When Ta2NbWC2 in P3m1 is calculated with r²SCAN, the V/N is 14 Å³/atom.
We ran HSEsol on SnGe in Imm2 and found that its V/N is 28 Å³/atom.